Simulation summary

| compound | space group | case | functional | result |
|---|---|---|---|---|
| CoAg | #187 | - | revPBE | net magnetization 0.9 μ_B/atom |
| Pb3HfTi2O9 | #164 | -3% biaxial strain in the (10-10) plane | HSEsol | calculated lowest direct band-gap energy E_dir 3.245 eV |
| CsPbCl2Br perovskite | #123 | +1.2% biaxial strain in the (100) plane | PBEsol+D3(BJ) | strain energy 1.957 meV per atom; mean biaxial stress (tension positive) 0.764 GPa |
| CdZnO2 | #115 | - | SevenNet-0 (machine-learned potential) | cell volume per atom 15 Å³/atom |